At the r2SCAN-D4/SMD//B3LYP-D4 with no outer waters level, the aqueous conversion of [Pb(C6H5O2)(H2O)2]⁺ (distorted seesaw, singlet, ligand bound by 1 phenolic O and 1 phenolic OH, protonated at coordinated phenolic O) to [Pb(C6H5O2)(H2O)3]⁺ (seesaw, singlet, ligand bound by 1 phenolic O, protonated at phenolic O) (balanced by liquid water; ligand, in any protonation state: catecholate) (remark: not checked against measurements) shows a standard Gibbs energy change (ΔG°, 25 °C) of 13.4 kJ mol⁻¹.
At the PBE0-D3(BJ)/SMD//B3LYP-D4 with no outer waters level, the aqueous conversion of [TeO(C3H3O4)2(OH)3]⁻ (octahedral, singlet, ligand bound by 2 carboxyl O, protonated at carboxyl O ×2) to [TeO(C3H2O4)(C3H3O4)(OH)2]⁻ (octahedral, singlet, ligand bound by 3 carboxyl O, protonated at carboxyl O) (balanced by liquid water; ligand, in any protonation state: malonate) (remark: not checked against measurements) shows a standard Gibbs energy change (ΔG°, 25 °C) of -0.1 kJ mol⁻¹.